Simulation summary

1. Co$_{4}$NbZn$_{4}$ (I4/mmm): r2SCAN meta-GGA net magnetic moment μ 0.00 μ_B/atom
2. Dy$_{2}$Mn$_{3}$O$_{14}$Sb$_{3}$ (C2/m): r2SCAN+U (remark: 4f moments left out; the magnetic order is undecided) net magnetic moment μ 0.18 μ_B/atom
3. GeI2 (P-3m1): r2SCAN+D4 net magnetic moment μ 0.00 μ_B/atom
4. CoHf$_{26}$ (I23): r2SCAN meta-GGA net magnetic moment μ 0.00 μ_B/atom
5. Bi$_{2}$Hf$_{3}$Ru$_{8}$Sc$_{3}$ (Pm$\bar{3}$m): GGA-PBEsol net magnetic moment μ 0.00 μ_B/atom
6. Dy$_{3}$Os (Pnma): r2SCAN meta-GGA (remark: 4f moments left out) net magnetic moment μ 0.00 μ_B/atom
7. C$_{5}$GaSbTi$_{6}$ (P$\bar{6}$m2): r2SCAN meta-GGA net magnetic moment μ 0.00 μ_B/atom
8. ordered CsGaTe$_{0.5}$Se$_{1.5}$ (P1): r2SCAN meta-GGA net magnetic moment μ 0.00 μ_B/atom
9. AgO$_{13}$Ta$_{3}$V$_{2}$ (P1): r2SCAN+rVV10 net magnetic moment μ 0.00 μ_B/atom
10. CoFe$_{4}$Te$_{4}$ (Pmm2): r2SCAN meta-GGA net magnetic moment μ 0.00 μ_B/atom
11. Ca$_{5}$F$_{12}$Gd (R32): r2SCAN meta-GGA (remark: the magnetic order is undecided) net magnetic moment μ 0.37 μ_B/atom
12. Ca$_{2}$OSe (Pmmm): HSEsol net magnetic moment μ 0.00 μ_B/atom
13. InKP$_{2}$ (P2$_{1}$2$_{1}$2$_{1}$): HSE06 hybrid DFT net magnetic moment μ 0.00 μ_B/atom
14. Cu$_{7}$KO$_{32}$W$_{8}$ (C2): r2SCAN+U (remark: the magnetic order is undecided) net magnetic moment μ 0.04 μ_B/atom
15. Ge$_{4}$Zr$_{5}$ (P1): r2SCAN meta-GGA net magnetic moment μ 0.00 μ_B/atom
16. GdBi$_6$InGe$_4$Te$_{15}$ (P3): r2SCAN+rVV10 (remark: the magnetic order is undecided) net magnetic moment μ 0.26 μ_B/atom